{"formula": "AgAlSeS", "sg": "Cc", "xc": "r2SCAN", "atomic volume [Å³/atom]": 22.8}
{"formula": "cubic double perovskite strontium aluminum niobate", "case": "(110)-plane biaxial strain: -0.5%", "xc": "LDA", "atomic volume [Å³/atom]": 11.4}
{"formula": "zirconium ditelluride", "sg": "Fd-3m", "xc": "mBEEF", "atomic volume [Å³/atom]": 33.1}
{"formula": "cesium barium manganese bromide Cs2BaMnBr6", "sg": "P-3m1", "case": "using the Cs2SrMnBr6 cell parameters", "xc": "r²SCAN+rVV10", "net magnetization [μ_B/atom]": 0.50}
{"formula": "HfPtSi", "sg": "F-43m", "xc": "r2SCAN", "remark": "without LO-TO splitting", "highest-frequency Γ mode without LO–TO splitting [cm⁻¹]": 262}
{"formula": "zirconium ruthenium zinc germanide ZrRu4Zn2Ge", "sg": "P4/mmm", "xc": "HSE06", "E_f [eV per atom]": -0.38}
{"formula": "Pb4 S4 Te1 Zn1", "sg": "Imm2", "xc": "GAM", "computed bandgap energy [eV]": 0.48}
{"formula": "Ti3Mo3IrCu intermetallic", "sg": "R3", "xc": "PET-MAD-S 1.6 (machine-learned potential)", "E_f [eV per atom]": -0.25}